According to r2SCAN, a Zn atom (bonded to 4 O; 2.97 Å from the defect) at an O vacancy holding two H (charge +2; as one H on metal and a hydroxyl; the missing O was bonded to 2 In and 1 Ga; nearest metals Ga at 1.8 Å, In at 2.3 Å, In at 2.4 Å, Ga at 3.2 Å and In at 3.4 Å) in low-density amorphous structure of InGaZnO4 at 5.24 grams per cubic centimetre (remark: not checked against measurements; a learned potential made the glass; without the cell's charged background, about 0.2 eV higher per unit of positive charge; with the core hole its sign may differ) has an initial-state Zn 1s core-level binding energy shift relative to the Zn average in the defect-free film of 0.29 eV and an initial-state zinc 1s core-electron binding energy minus that of the same atom without the defect of 0.30 eV.